Calculated properties

HSE06 on r2SCAN geometries run on amorphous InGaZnO4 of low density (4.75 g/cm³), Zn atom (bonded to 3 O; to 4 O without the defect; 2.26 Å from the defect) at an O vacancy (charge 0; the missing O was bonded to 1 In and 3 Zn; nearest metals Zn at 1.6 Å, In at 1.6 Å, Zn at 2.3 Å, Zn at 3.0 Å and Zn at 3.1 Å) (remark: such values missed their lab check; a learned potential made the glass; includes a lasting rearrangement of the glass; the sign means little, as η is near 1) finished: quadrupole coupling C_Q of ⁶⁷Zn = 41.9 MHz